a Ge dangling bond with three Ge back-bonds in the near-interface region of Ge(001) covered by GeO₂, model 2 (0.2 Å into the Ge from interface 2, total charge 0, reaction: Ge• + H2 → Ge-H + H) was studied in RPBE (remark: one path at one site in one model; the released atom ends up bonded, not free; not checked against measurements), where its energy barrier from the initial state to the transition state equals 1.65 eV, its back-reaction barrier, Eb,rev equals 1.18 eV and its ΔE_rxn equals 0.47 eV. a near-interface Si dangling bond with three N back-bonds at Si₃N₄ on both polar faces of GaN (1.0 Å into the amorphous Si3N4 from interface 2, the N face, (000-1), of GaN against Si3N4, total charge 0, reaction: Si• + H2O → Si-OH + H) was studied in HISS (remark: one path at one site in one model; the released atom ends up bonded, not free; not checked against measurements), where its energy barrier from the initial state to the transition state equals 0.55 eV. a Si dangling bond (backed by two O and one Si) near the interface of SiO2 on Si(001) (model 2) (0.9 Å into the amorphous SiO2 from interface 1, total charge 0, reaction: Si-H + HCl → Si-Cl + H2) was studied in r²SCAN (remark: one path at one site in one model; not checked against measurements), where its energy barrier from the initial state to the transition state equals 1.44 eV, its back-reaction barrier, Eb,rev equals 1.39 eV and its ΔE_rxn equals 0.05 eV. Si DB with Si_2O backbonding near the interface of HfO₂/SiO₂/Si(001) (0.6 Å into the Si from interface 1, the upper (001) face of Si against SiO2, total charge 0, reaction: Si• + H2 → Si-H + H) was studied in LC-ωPBE (remark: one path at one site in one model; the released atom ends up bonded, not free; the same calculation in HSE06 missed its lab check), where its energy barrier from the initial state to the transition state equals 1.44 eV, its back-reaction barrier, Eb,rev equals 0.90 eV and its ΔE_rxn equals 0.55 eV. Within r²SCAN, a-HfO₂/a-InGaZn₄O₇ interface with a nearby oxygen vacancy (1.8 Å into the amorphous InGaZn4O7 from interface 1, total charge +2, reaction: H in the O vacancy + H on a nearby anion → the vacancy + H2) (remark: one path at one site in one model; the reactants have a lower arrangement; not checked against measurements) is found to have an energy barrier from the initial state to the transition state of 0.95 eV and a ΔE_rxn of 0.82 eV. regular Si-O bond near the a-SiO₂/a-InGaZnO₄ interface (0.4 Å into the amorphous InGaZnO4 from interface 1, total charge 0, reaction: Si-O + H2S → Si-SH + H-O) was studied in HSE06 (remark: one path at one site in one model; not checked against measurements), where its energy barrier from the initial state to the transition state equals 3.56 eV, its back-reaction barrier, Eb,rev equals 2.18 eV and its ΔE_rxn equals 1.39 eV. Within HSE06, a dangling bond on a Ga atom back-bonded to two As and one O, near the interface between Al₂O₃ and GaAs(001) terminated by Ga (0.5 Å into the GaAs from interface 2, the lower cation-terminated (001) face of GaAs against Al2O3, total charge 0, reaction: Ga-H → bare Ga + H on a nearby anion) (remark: one path at one site in one model; not checked against measurements) is found to have an energy barrier from the initial state to the transition state of 1.50 eV, a back-reaction barrier, Eb,rev of 0.22 eV and a ΔE_rxn of 1.27 eV. Within r2SCAN+rVV10, regular Hf-O bond near the a-HfO₂/a-In₂O₃ interface (2.0 Å into the amorphous HfO2 from interface 1, total charge 0, reaction: Hf-O + H2 → Hf-H + H-O) (remark: one path at one site in one model; may include a change elsewhere in the stack; not checked against measurements) is found to have an energy barrier from the initial state to the transition state of 0.82 eV, a back-reaction barrier, Eb,rev of 0.51 eV and a ΔE_rxn of 0.30 eV. a regular Zn-O bond near the interface of amorphous Al2O3 on amorphous InGa3Zn2O8 (1.6 Å into the amorphous InGa3Zn2O8 from interface 1, total charge 0, reaction: Zn-O + H2 → Zn-H + H-O) was studied in r2SCAN+rVV10 (remark: one path at one site in one model; not checked against measurements), where its energy barrier from the initial state to the transition state equals 0.46 eV, its back-reaction barrier, Eb,rev equals 0.23 eV and its ΔE_rxn equals 0.23 eV. silicon dangling bond with two Si neighbors and one O neighbor, near the interface between Si(001) and Al₂O₃ (0.6 Å into the Si from interface 1, the upper (001) face of Si against Al2O3, total charge 0, reaction: Si-H + HF → Si-F + H2) was studied in HISS (remark: one path at one site in one model; not checked against measurements), where its energy barrier from the initial state to the transition state equals 1.85 eV, its back-reaction barrier, Eb,rev equals 1.57 eV and its ΔE_rxn equals 0.28 eV. a threefold-coordinated Si atom bonded to two Ge and one O close to the interface between a HfO₂/SiO₂ bilayer and Si₀.₇₅Ge₀.₂₅(001) epitaxially strained to Si (0.4 Å into the Si0.75Ge0.25 from interface 4, the lower (001) face of Si0.75Ge0.25 against SiO2, total charge 0, reaction: Si• + H2 → Si-H + H) was studied in HISS (remark: one path at one site in one model; the released atom ends up bonded, not free; the same calculation in HSE06 missed its lab check), where its energy barrier from the initial state to the transition state equals 0.99 eV. a threefold-coordinated Ge atom bonded to three Si atoms near the interface of strain-relaxed Si₀.₇₅Ge₀.₂₅(001) with SiO₂ (0.5 Å into the Si0.75Ge0.25 from interface 2, total charge 0, reaction: Ge• + H2 → Ge-H + H) was studied in RPBE (remark: one path at one site in one model; the released atom ends up bonded, not free; the reactants have a lower arrangement; the same calculation in HSE06 missed its lab check), where its energy barrier from the initial state to the transition state equals 0.14 eV and its ΔE_rxn equals -0.60 eV.